[r2SCAN] A-lanthanum sesquioxide, under +4.5% shear between [11̄00] and [0001] (remark: doubtful): mean electron effective mass = 1.35 m_e
[WC] trigonal Al₄In₂As₅P [P3m1]: mean electron effective mass = 0.09 m_e
[HSE06+D3] rhombohedral carbon diselenide [R3̄m] (remark: doubtful): mean electron effective mass = 1.40 m_e
[mTASK] orthorhombic Zn₂BaSi₂O₇ [Cmcm], under +4.5% shear between [100] and [001]: mean electron effective mass = 0.47 m_e
[r2SCAN] β-trigermanium tetranitride [P6₃/m], (112̄0) biaxial strain, ε = +2%: mean electron effective mass = 0.24 m_e
[MGGAC] Sr5SSe4 [Immm] (remark: doubtful): mean electron effective mass = 0.40 m_e
[SCAN+rVV10] monoclinic C₂N₄O₄S₃ [C2/c], P = 1.5 GPa: mean electron effective mass = 2.96 m_e
[rev-vdW-DF2] W4Se5Te3 [Cm], +3.6% uniaxial strain along [010] (remark: doubtful): mean electron effective mass = 0.55 m_e
[r2SCAN] Ni2SiO4 [Fd-3m], -1.5% uniaxial strain along [111]: mean electron effective mass = 1.42 m_e
[PBEsol] rhombohedral Ga₄AlPAs₄ [R3m]: mean electron effective mass = 0.06 m_e
[PBEsol] monoclinic CsNaZnS₂ (cesium sodium zinc sulfide) [C2/c], +3% strain along the [100] axis, no transverse cell relaxation: mean electron effective mass = 0.25 m_e
[r2SCAN] FeSbSe [P21/c], +2.4% biaxial strain in the (001) plane: mean electron effective mass = 1.90 m_e